Compound; Space group; Case; Method; Result
SrCuInTe3; P2_1/m; 300 K; r2SCAN+rVV10; "phonon thermal conductivity in the a direction inside one 100 nm grain 0.66 W m-1 K-1; single-grain lattice thermal conductivity κ_l (b axis, 100 nm grain) 1.2 W m-1 K-1; intragranular κ_lat along the c axis (grain size 100 nm) 0.60 W m-1 K-1"
ZnTi(BO3)2; P21/c; -; r2SCAN meta-GGA; "rms vibrational amplitude of B in the a direction at 298 K 0.067 Å; u_rms(B) along b at 298 K 0.075 Å; √⟨u_c²⟩ of B at 298 K 0.067 Å; rms vibrational amplitude of O in the a direction at 298 K 0.072 Å; u_rms(O) along b at 298 K 0.082 Å; √⟨u_c²⟩ of O at 298 K 0.072 Å"